Simulation summary

crystal, system, theory, remark, potential energy of interaction with the atoms 2.4 Å apart [eV]
an isolated pair of neutral Nb and Sb atoms, "lowest electronic state found, relative to the separate atoms", scalar-relativistic Hartree-Fock, not checked against measurements, 0.248